First-principles data

According to GFN1-xTB (tight binding), rhombohedral SnSi₄CGe₄ (R3m, no. 160) (at 9 GPa) has a density of states within about 0.2 eV of the Fermi level of 0.139 states/eV per atom.
At the LAK level, tetragonal cadmium aluminum gallium telluride (CdAlGaTe₄) (I-4, no. 82) (remark: doubtful: it includes the strain energy of another functional's geometry) shows a formation energy of -0.51 eV/atom.
According to DFT-PBE, a sheet of Ge2AsP (+3% biaxial strain in its plane) has an energy relative to the unstrained cell of 15.51 meV/atom and a mean in-plane stress, positive in tension of 2.309 N/m.
At the DFT-PBEsol level, rhombohedral Cd₃SSe₂ (R3, no. 146) (+3% biaxial strain in the (0001) plane, other dimensions held) shows a mean electron effective mass of 0.06 m_e.